Simulation summary

We ran optB86b-vdW on a bilayer of GaSe-type GaInS2 (S-In-Ga-S from the bottom) on SnS2 midway between AbC AbbA and AbC BccB stacking (sites lettered from the bottom, anions in capitals, strained to a common lattice) (remark: not checked against measurements) and found that its energy relative to AbC AbbA stacking is 16.70 meV per unit cell, its interlayer spacing d (between the facing atomic planes) is 3.109 Å and its electrostatic potential of the top vacuum region relative to the bottom one is 393.6 mV.
We ran r2SCAN+rVV10 on a bilayer of GaSe-type GaInS2 (S-In-Ga-S from the bottom) on HfSe2 midway between AbC AbbA and AbC BccB stacking (stacking order: bottom → top, anions: uppercase, in-plane lattices: strained to match) (remark: not checked against measurements) and found that its energy relative to AbC AbbA stacking is 18.87 meV per unit cell, its interlayer spacing d (between the facing atomic planes) is 3.233 Å and its electrostatic potential of the top vacuum region relative to the bottom one is 374.9 mV.
We ran r2SCAN+rVV10 on a bilayer of GaSe-type Ga2SSe (Se-Ga-Ga-S from the bottom) on PtSe2 with its upper layer shifted 1/6 of the cell's long diagonal from AbC CaaC stacking (sites lettered from the bottom, anions in capitals, strained to a common lattice, AbC AbbA is at 1/3) (remark: not checked against measurements) and found that its energy relative to AbC AbbA stacking is 42.42 meV per unit cell, its interlayer spacing d (between the facing atomic planes) is 3.607 Å and its electrostatic potential of the top vacuum region relative to the bottom one is -114.6 mV.